With HSE03, we obtain for CuSbSe(100) surface (Pmn2_1, #31) (3.8 Å thick film) (remark: doubtful: this k-mesh is coarse for a metal) an ionization energy of 4.9 eV.

With r²SCAN, we obtain for BaAs3(001) surface (P2_1/c, #14) (8.5 Å thick film) an ionization energy of 3.8 eV.

Calculations on TlTaSe3(010) surface (Pnma, #62) (3.6 Å thick film) with r²SCAN yield an ionization energy of 6.2 eV.

With HSE, we obtain for HgZn2SSe2(010) surface (Cm, #8) (4.0 Å thick film) an ionization energy of 6.3 eV.